{"compound": "CsCl-type PdIn", "system": "point defect Fe_Pd, Fe doping level: 25%", "method": "GGA-PBEsol", "near-Fermi-level density of states (DOS, window half-width ≈ 0.4 eV) [states/eV per atom]": 0.359, "degree of spin polarisation around E_F [%]": -0.46, "cell spin magnetic moment [Bohr magnetons]": 1.851, "largest single-site spin moment (m_max) [Bohr magnetons]": 2.189}
{"compound": "trigonal Co2Ag3Cu", "space_group": "P3m1, no. 156", "system": "(11-20) surface plane, 6.7 Å slab", "method": "GGA-PBEsol", "magnetic moment per atom [Bohr magnetons per atom]": 0.56}
{"compound": "rock-salt TiC", "space_group": "Fm-3m", "method": "WC", "near-Fermi-level density of states (DOS, window half-width ≈ 0.4 eV) [states/eV per atom]": 0.159}
{"compound": "Cd2Zn2S3Se", "space_group": "Cm", "method": "r²SCAN", "θ_D from elastic constants [K]": 257.6}
{"compound": "FePd3Cu", "space_group": "Cmcm", "system": "(001) surface, 3.9 Å film", "method": "PBEsol+DMFT", "maximum dynamically screened moment of a d shell in the paramagnetic state [Bohr magnetons]": 3.018, "largest unscreened (instantaneous) d-shell local moment [Bohr magnetons]": 3.106}
{"compound": "HfPtSe2Te2", "system": "point defect Pt_Hf (q = 0) in a sheet, simulation box of 36 atoms", "method": "HSE03", "theoretical widest gap in the density of states around E_F [eV]": 0.703, "theoretical occupied-unoccupied gap [eV]": 0.703}
{"compound": "tetragonal TiCo2Al5", "space_group": "I4/mmm, no. 139", "method": "MACE-MPA-0 (machine-learned potential)", "average volume per atom [Å³/atom]": 13.8}
{"compound": "orthorhombic ordered CrW0.5Mo0.5C2", "space_group": "Pmm2, no. 25", "system": "point defect Ni_Cr (site 2 of 2), 1 out of 8", "method": "HSE", "near-Fermi-level density of states (DOS, window half-width ≈ 0.4 eV) [states/eV per atom]": 0.219}